Computed values

amorphous SiO2 with 4.1 OH per nm², band of the Si-O stretch of OH bonded to Si (mixed with the motion of the slab's own bonds; bend of OH bonded to Si; the higher in wavenumber of 2 such; one mode per cell) at the reacting site after the step O-H* + O-SiH3* → (O)2SiH2* + H2 (earlier: SiH3(NiPr2) binds at O-H and loses NiPr2 as HNiPr2), 1.5 nm² cell
functional: r2SCAN+rVV10
remark: such values missed their lab check in r2SCAN+rVV10; one small patch, and a learned potential made the glass; the product may have lower forms
vibrational frequency in the harmonic approximation: 1010 cm^-1
harmonic wavenumber ν̃ of the deuterated analogue (D instead of H): 974 cm^-1

NiSi (Pnma, #62), disorder due to antisite defects, long-range atomic order 0.90, ordered limit 1, random limit 0
functional: DFT (PBEsol)
ρ_calc: 6.04 g/cc
relative volume difference from the pristine crystal with the same number of sites (uncertain by 0.5 percentage points or more): 0.7 %

ZnO (P63mc) at a doping level of 1.2×10²¹ cm⁻³ (2.78% substitution of Zn by Si), neutral dopants arranged periodically, fixed undoped r2SCAN cell, without spin-orbit interaction
functional: LAK on r2SCAN geometries
remark: the same calculation in HSE06 missed its lab check
Fermi level position above the VBM: 2.993 eV
blue shift of the absorption edge: 1.740 eV
electron optical mass: 0.569 m_e
Drude plasma frequency: 2.39 eV

a-InGaZnO (In:Ga:Zn = 3:1:1), O atom (bonded to 2 In and 2 Zn; to 1 In and 2 Zn without the defect; 3.28 Å from the defect) at an O vacancy (charge +2; the missing O was bonded to 4 In; nearest metals In at 2.3 Å, In at 2.4 Å, In at 2.5 Å, In at 2.6 Å and In at 3.6 Å)
functional: HSE06 on r2SCAN geometries
remark: such values missed their lab check; a learned potential made the glass; the sign means little, as η is near 1
C_Q (e²qQ/h) of ¹⁷O: 3.12 MHz

dimerized Si(100)-(2×1) surface saturated with one H atom per dimer atom, reaction Si-H* + SiH3Cl → Si-SiH2Cl* + H2, 1.18 nm² supercell, gas pressure 10 Pa
functional: transition-state theory on ωB97M-V//r2SCAN+rVV10
remark: r2SCAN+rVV10 missed its lab check on sticking probabilities; with estimated vibrations
log10(k/s⁻¹) from the adsorbed state at 250 °C: -9.7

Ag5 cluster adsorbed on the bare theta-TaN(0001) surface with Ta termination, lowest-energy structure found, unreacted with the surface
functional: r2SCAN+rVV10
remark: this method missed its lab check; the program warned about an electronic state; the slab's magnetism may be an artefact
energy per atom to break the cluster up completely into isolated adatoms on the surface: 0.05 eV
adatom detachment energy (one atom, final state an isolated adatom): 0.12 eV
formation energy per atom relative to the bulk metal: -0.36 eV
cluster binding energy per atom with respect to atoms in vacuum (> 0 if bound): 3.53 eV
E_3 + E_2 − E_N (adsorbed clusters, N the total number of atoms): 0.24 eV

gas-phase dissociative ionization e⁻ + RhCp(C4H6) → RhCp⁺ + 1,3-C4H6 + 2 e⁻, ligand: butadiene
functional: B2GP-PLYP-D3(BJ)//ωB97X-D3(BJ)
remark: not checked against measurements
thermochemical threshold E_th(0 K): 10.18 eV

monoclinic Ga2O3, H_{i}-Sn_{Ga}, charge 0, at a 6-fold site of Ga, Cs symmetry, local vibrational mode: the 3rd highest of 3, a bend or wag of H across its bonds to Ga and Ga
functional: r2SCAN meta-GGA
fractional contribution of the defect's hydrogen atom to the kinetic energy of the mode: 0.89

Al (Fm-3m), F-N pair (F off-centre on a vacant Al site and interstitial N), 108-site supercell, 2.46 Å apart, sharing 2 host neighbours, F beside 3 Al, N beside 4 Al
functional: PBEsol on rescaled r2SCAN geometries
remark: not checked against measurements; takes r2SCAN's k-mesh correction, which is too large for this functional; may include binding to the vacancy beside F; the interaction reaches far, so further shells and periodic images may matter
E_bind (> 0 attractive, < 0 repulsive): 0.261 eV

PtSi (Pnma, #62), freestanding 0.9 nm thick membrane with (010) surface orientation, made, d = 5 ML, current parallel to [001], T = 300 K
functional: PBEsol on rescaled r2SCAN geometries
remark: not checked against measurements
ballistic electrical conductance per unit transverse length: 2.77 G₀/nm
ballistic Landauer conductance per cross-sectional area G/A: 0.239 ×10¹⁵ S/m²
ballistic conductance per unit area normalised by its bulk value: 0.601
σ/σ_bulk (same constant τ): 0.302

Pca21-phase Hf0.5Zr0.5O2 doped with 12.5% Al and 6.25% Ge (cation-site basis) and containing 3.12% compensating O vacancies (O-site basis), relaxed lattice parameters and positions (zero stress), one Hf13Zr13Al4Ge2O62 SQS, no configurational averaging
functional: DFT (PBEsol)
remark: the polar phase is strongly distorted
mean static relative permittivity at constant strain: 24.0
static dielectric constant along the long a axis at fixed strain: 20.4
κ along b (static, fixed strain): 24.5
ε_c at fixed strain (static, polar axis): 27.0

underdense amorphous InGaZnO4 of density 4.75 g/cm³, O atom (bonded to 1 In, 1 Ga and 1 Zn at 1.87 to 2.09 Å), pristine, quenched model 2
functional: HSE06 on r2SCAN geometries
remark: such values missed their lab check; a learned potential made the glass
C_Q (e²qQ/h) of ¹⁷O: 5.25 MHz